According to PBEsol on HSE06 geometries, W_{Hf}-La_{Zr} in HfZrO4 (hafnium zirconate) [#7] (polar orthorhombic phase, Hf and Zr in alternate (001) planes, charge -3, spin 1, about C1 symmetry, nucleus: Hf with 7 O at 2.06 to 2.24 Å, 3.34 Å from the atom with the most spin) has a net spin on the atom (in its Voronoi cell) of 0.030 electrons.

At the r2SCAN on HSE06 geometries level, Ru_{Ti} in tetragonal strontium titanium trioxide (charge +2, spin 1, about C1 symmetry, nucleus: Ru with 6 O at 1.86 to 1.97 Å, part of the defect and with the most spin) (remark: some of the distortion may be the host's own) shows a net spin on the atom (in its Voronoi cell) of 1.247 electrons.